First-principles data

compound & case & functional & d$_{min}$(Mn–OH) [Å] & max. manganese–hydroxide bond length r(Mn–OH) [Å] & d$_{min}$(Mn–OH2) [Å] & max. manganese–water bond length r(Mn–O$_w$) [Å] \\
\hline
[Mn(OH)$_3$(H$_2$O)$_3$] in water & quintet complex with an octahedral structure & B3LYP-D4/C-PCM with no outer waters & 1.875 & 1.882 & 2.109 & 2.381 \\